Computed values

With PBEsol, we obtain for GaAl5N6 in Amm2 a direction-averaged hole mass m_h (harmonic mean) of 0.513 m0.